DFT results

compound	system	theory	remark	result
bare Ru(0001) surface	surface Ru atom (bonded to H and 9 Ru, and to Si of the adsorbate; 0.1 Å above the adsorbate-free surface's top heavy atom) beside reacted SiHCl3 (split into Cl2Si (on Ru), H (on Ru) and Cl (on Ru)), adsorption density 0.99 nm⁻²	r2SCAN+rVV10	other products may be lower	bond length d(Ru-H) 1.79 angstrom; length of the shortest ruthenium–ruthenium bond 2.64 angstrom; longest Ru–Ru bond 2.77 angstrom; d(Ru–Si_ads) 2.34 angstrom
clean RuAl(110) surface	surface Ru atom (bonded to H, 6 Al and 4 Ru, and to C and Pt of the adsorbate; 0.2 Å above the adsorbate-free surface's top heavy atom) beside intact adsorbed Pt(MeCp)Me3, adsorption density 1.00 nm⁻²	r2SCAN+rVV10	partly dissociated, with a bond stretched by over 18%; at best metastable, as a reacted form is lower	bond length d(Ru-H) 1.81 angstrom; shortest Ru–Al bond length 2.56 angstrom; longest Ru–Al bond 2.70 angstrom; length of the shortest ruthenium–ruthenium bond 2.93 angstrom; longest Ru–Ru bond 3.09 angstrom; d(Ru–C_ads) 2.30 angstrom